{"formula": "Al2 C1 Nb3", "sg": "P4_132", "xc": "PBEsol", "shear modulus [GPa]": 122, "Young's modulus [GPa]": 304}